DFT results

Task: estimate the PET-OMAD-S (machine-learned potential) result for tetragonal W2B (tungsten hemiboride) [I4/mcm] (-1.5% biaxial strain in the (110) plane).
Answer: energy relative to the unstrained structure 10.34 meV/atom and half-trace of the in-plane stress tensor (compression negative) -9.231 GPa

Task: estimate the PET-OMat-S (machine-learned potential) result for kesterite Ag2ZnSnTe4 (+2.25% biaxial strain in the (001) plane, other dimensions held).
Answer: energy relative to the unstrained structure 8.257 meV/atom and half-trace of the in-plane stress tensor (compression negative) 1.674 GPa

Q: What does rev-vdW-DF2 give for SrY2F8 [C2/m] (-1.5% uniaxial strain along [001], other dimensions held)?
A: The energy relative to the unstrained structure is 1.525 meV/atom and the applied uniaxial stress (σ > 0 for tension) is -2.352 GPa.

Task: estimate the r2SCAN result for BSi2As [I-42d] (+0.5% biaxial strain in the (100) plane).
Answer: energy relative to the unstrained structure 0.592 meV/atom and half-trace of the in-plane stress tensor (compression negative) 1.162 GPa